{"formula": "orthorhombic Ga3Rh3Fe3Ti2Hf", "sg": "Imm2", "xc": "r²SCAN", "E_f [eV/atom]": -0.57}
{"formula": "rhombohedral InGa4N3Bi2", "sg": "R3m", "xc": "GGA-PBEsol", "V/N [Å³/atom]": 18.2}
{"formula": "tetragonal Ni2AgCu5", "sg": "I4/mmm", "xc": "AM05+SOC", "electronic density of states near the Fermi level (within about 0.2 eV) [states/eV per atom]": 0.598}
{"formula": "Ga2AlPS3", "sg": "Cm", "xc": "HSE", "calculated minimum vertical band gap [eV]": 2.225}
{"formula": "trigonal MnN2Se2", "sg": "P-3m1", "case": "+1.5% (0001) biaxial strain", "xc": "r2SCAN+rVV10", "lattice strain perpendicular to the (0001) planes [%]": -0.636}
{"formula": "tetragonal Ni9Mn2Hf", "sg": "P4/mmm", "case": "uniaxial strain ε = -1.5% along [100]", "xc": "PET-OMat-S (machine-learned potential)", "strain energy per atom [meV/atom]": 1.261, "σ (uniaxial, tension positive) [GPa]": -2.237}
{"formula": "trigonal SnTi4Se10", "sg": "P-3m1", "xc": "rev-vdW-DF2", "electronic density of states near the Fermi level (within about 0.4 eV) [states/eV per atom]": 0.378}
{"formula": "tetragonal FePt2Co", "sg": "P4/mmm", "xc": "WC", "E_f [eV/atom]": -0.13}
{"formula": "orthorhombic Cd5MgS6", "sg": "C222", "xc": "HSE", "calculated band gap E_g [eV]": 2.47}
{"formula": "monoclinic CdSiO3", "case": "uniaxial strain ε = -1% along [010]", "xc": "r²SCAN", "CBM effective mass [m₀]": 0.39}
{"formula": "tetragonal Mn6SiGeC2", "sg": "I-42m", "case": "+3% (001) biaxial strain", "xc": "r²SCAN", "lattice strain perpendicular to the (001) planes [%]": -1.120}
{"formula": "YVO4", "sg": "I41/amd", "case": "-2% biaxial strain in the (100) plane", "xc": "HSE", "CBM effective mass [m₀]": 1.06}
{"formula": "orthorhombic ZnCdPb2Se4", "sg": "Pmmm", "xc": "r²SCAN", "lattice constant a [Å]": 4.139, "b lattice parameter [Å]": 5.878, "cell parameter along the c axis [Å]": 8.357, "density ρ [g/cm3]": 7.416, "average nearest-neighbor distance [Å]": 2.891}
{"formula": "cubic GaVF3", "sg": "Pm-3m", "case": "+1% (001) biaxial strain", "xc": "HSE", "net magnetic moment μ [Bohr magnetons per atom]": 0.00}
{"formula": "monoclinic ZnPbMg2Te4", "sg": "Pm", "xc": "GGA-PBEsol", "E_f [eV/atom]": -0.50}
{"formula": "tetragonal Sn3Sr4O10", "sg": "I4/mmm", "xc": "AM05", "calculated minimum vertical band gap [eV]": 2.299}